compound, space group, case, functional, remark, result
ordered Sn0.75Ge0.25O, No. 8, at 1.5 gigapascals, optB88-vdW, -, volume 17.5 Å³ per atom
Al1 Ga1 In2 O6, No. 187, +1% (11-20) biaxial strain, rSCAN, doubtful, hole mass (harmonic mean over directions) 1.955 m_e